r2SCAN+U run on La₂NiRhO₆ (P2₁/c) finished: CBM effective mass = 14.00 mₑ
r²SCAN run on Ti₂AgC (P6₃/mmc) finished: real permittivity ε′ at 633 nm = -1.8, imaginary part of the relative permittivity at 633 nm = 12
r2SCAN+rVV10 run on NaSbH₂Cl₈ (C2/m) finished: density-of-states mass of conduction electrons = 3.6 mₑ, electron effective density of states (Nc) at 300 K = 1.7e+20 cm^-3, E_CB2 − E_CB1 = 3.49 eV, effective hole mass = 6.1 mₑ, density-of-states mass md* for holes = 5.8 mₑ, NV (300 K) = 3.5e+20 cm^-3
r2SCAN+rVV10 run on C₆H₆F₄N₂O₃ (P2₁) finished: E above hull = 202 meV per atom, cohesion energy = 4.74 eV per atom, mass density = 1.90 g/cc
r²SCAN run on Ag9Au2Zn (P4/mmm) finished: C11 = 133 GPa, C12 = 99.3 GPa, C13 = 102 GPa, C33 = 131 GPa, C44 = 44.4 GPa, C66 = 42.4 GPa
r²SCAN run on Li₄RhSnO₆ (C2) finished: calculated electronic band gap = 0.33 eV
r²SCAN run on CrCoRuSi (F-43m) finished: per-atom electron population of the occupied Cr(3d) states = 5.0, occupied Cr 3d band center relative to the Fermi level = -2.28 eV, per-atom electron population of the occupied Co(3d) states = 7.9, occupied Co 3d band center relative to the Fermi level = -2.23 eV, per-atom electron population of the occupied Ru(4d) states = 7.5, occupied Ru 4d band center relative to the Fermi level = -3.35 eV
r2SCAN+rVV10 run on Mn₃RhTe₈ (R3̄m) finished: C11 = 61.4 GPa, C12 = 23.1 GPa, C13 = 21.1 GPa, C33 = 42.1 GPa, C44 = 7.1 GPa, C14 = -1.1 GPa
r²SCAN run on MgPd₄Zn₂Ga (P4/mmm) (remark: metallic, and in good metals electrons carry most of the heat) finished: electronic thermal conductivity from the Wiedemann–Franz law at 300 K = 120 W m⁻¹ K⁻¹, ratio of bulk to shear moduli (K/G) = 3.23, P-wave velocity VP = 4.65 km s⁻¹, transverse sound velocity = 2.18 km s⁻¹, Debye velocity = 2.45 km s⁻¹, Debye temperature θD = 300 K, minimal lattice thermal conductivity (k_min) = 0.85 W m⁻¹ K⁻¹
r2SCAN+rVV10 run on NaAgPb₂Cl₆ (R3) finished: E above hull = 49 meV per atom, cohesion energy = 3.23 eV per atom, mass density = 4.59 g/cc, E_form (SOC) = -1.329 eV per atom
r²SCAN run on Rb2MgHgF6 (Fm-3m) finished: calculated min. direct gap (incl. SOC) = 3.67 eV
r²SCAN run on Ni₂Au₂In (Imma) finished: g(EF) = 0.48 per eV per atom